Computed values

| crystal | functional | remark | log10 of the desorption rate constant in s⁻¹ (200 °C) | log10 of the desorption rate constant in s⁻¹ (300 °C) | log10 of the desorption rate constant in s⁻¹ (400 °C) |
|---|---|---|---|---|---|
| SiF₂ adspecies on the Si termination of Mo₃Si(110) | detailed balance with unit sticking on RPBE//rev-vdW-DF2 | the same calculation in rev-vdW-DF2 missed its lab check on binding energies | 1.1 | 3.7 | 5.6 |
| CH₃CH₂CH₂CH₃/Pt(111) | detailed balance with unit sticking on optB88-vdW//rev-vdW-DF2 | the same calculation in rev-vdW-DF2 missed its lab check on binding energies | 8.8 | 10.0 | 10.8 |